1. Fe3Ni7 (C2/m), +3% biaxial strain in the (001) plane: HSE06 calculated band gap 0.00 eV
2. monoclinic C2H3AuClN (P2_1/m), pressurized to 0.5 GPa: r²SCAN+D3(BJ) longest distance from Cl to its first shell of neighbours 2.282 Å, change in volume -3.687 %